Simulation summary

1. TlGaTe2, 2D sheet, uniaxial strain εyy = -1.5%, y in-plane and ⊥ shortest lattice vector: HSE06@PBE computed lowest direct band-gap energy E_dir 1.266 eV